[r2SCAN] monoclinic HfO2 (P21/c), Sn on Hf's site next to Ta on Hf's site, charge -1: Bader charge of O (one atom 1.2 Å from the defect's centre) = -1.23 e, Bader charge of O (one atom 1.6 Å from the defect's centre) = -1.30 e, Bader charge of O (one atom 2.6 Å from the defect's centre) = -1.29 e, Bader charge of O (one atom 2.7 Å from the defect's centre) = -1.33 e, Bader charge of O (one atom 2.9 Å from the defect's centre) = -1.32 e, Bader charge of O (one atom 3.0 Å from the defect's centre) = -1.32 e
[r2SCAN on r2SCAN+rVV10 geometries] α-cristobalite SiO2(101) with 4.9 single silanols per nm², surface O atom (bonded to Si, and to Ga of the adsorbate; accepting an H bond from O; 0.1 Å below the adsorbate-free surface's top heavy atom) beside reacted Ga(NEt2)3 (turned into C12H31GaN3 (with H from the slab, on O)), coverage 0.61 per nm² (remark: other products may be lower): Bader charge of O (ground state) = -1.51 e, Bader charge of O (with the core hole, counting its charge) = -0.85 e
[r2SCAN on r2SCAN+rVV10 geometries] hydroxylated hexagonal La2O3(0001), with 10.0 OH per nm², surface O atom (bonded to 2 La, and to Si of the adsorbate; 0.1 Å above the adsorbate-free surface's top heavy atom) beside reacted SiHCl3 (split into Cl2HSi (on O) and Cl (on La)), coverage 0.83 per nm² (remark: one of several forms of this termination; the surface is metastable, as it has a lower form; other products may be lower; a little less sure, as it converged slowly): Bader charge of O (with the core hole, counting its charge) = -0.89 e